First-principles data

When monoclinic ordered In0.4Al0.6P (space group C2, no. 5) is calculated with r2SCAN, the bulk modulus is 81 GPa. When orthorhombic TiTa2Mo (space group Immm, no. 71) is calculated with r2SCAN, the density of states within about 0.4 eV of the Fermi level is 1.094 states/eV per atom. When a neutral silver vacancy defect (v(Ag)) (next to 9 Ag and 3 In) in rhombohedral Au2Ag2In (space group R3m, no. 160) (35-atom cell, chemical potentials of the pure elements) is calculated with MACE-MPA-0 (machine-learned potential), the formation energy is 0.6 eV. When thallium-site tin (Sn(Tl)) in cubic Rb2NaTlF6 (space group Fm-3m, no. 225) (substitution level 1/4) is calculated with r2SCAN, the substitution energy is -2.0 eV. When a tetragonal BaAgSn(100) slab (space group P4/nmm, no. 129) (4.9-Å-thick slab) is calculated with PBEsol, the work function is 2.8 eV. When CoRh3Cu4Al8 (space group Imm2) is calculated with LDA, the density of states within about 0.4 eV of the Fermi level is 0.130 states/eV per atom. We ran r2SCAN on selenium-site phosphorus (P(Se)) (site 3 of 3) in monoclinic In6GaTe4Se3 (space group Cm, no. 8) (substitution level 1/9) and found that its density of states within about 0.4 eV of the Fermi level is 0.372 states/eV per atom. We ran PBEsol on yttrium-site lutetium (Lu(Y)) in C15 YCo2 (substitution level 1/8) and found that its density of states within about 0.4 eV of the Fermi level is 1.252 states/eV per atom, its spin polarisation near the Fermi level is -45.36 %, its net spin moment of the cell is 13.07 μB and its largest spin moment on one atom is 0.971 μB.